DFT results

Crystal; Symmetry; Functional; ΔHf [eV per atom]
NaLaAs2 (sodium lanthanum arsenide); Cmcm; GGA-PBE; -0.79